Computed values

Calculations on Mg2LaSi2 in P4/mmm with HSE06 hybrid DFT yield a density of electronic states g(E) within roughly 0.2 eV on either side of the Fermi level of 0.266 states/eV per atom. Calculations on MgAg2SnS4 in No. 121 with r2SCAN meta-GGA yield a minimum optical phonon frequency ω_min at the Γ point (imaginary modes negative) of 47.14 cm⁻¹.